low-density amorphous InGaZnO₄ (4.75 g/cm³), H atom (neighbours In at 2.28 Å (which has 5 O); nearest O at 1.90 and 2.48 Å) with the most spin in its sphere at an O vacancy holding two H (charge +1; as two H on metals; the missing O was bonded to 2 In and 1 Ga; nearest metals Ga at 1.7 Å, In at 2.0 Å, In at 2.4 Å, Ga at 3.3 Å and Zn at 3.9 Å) by HSE06 on r²SCAN geometries (remark: a learned potential made the glass; the structure isn't a minimum in HSE06; this form is never the stable one in HSE06) → net s spin on the atom (in its PAW sphere) 0.284 electrons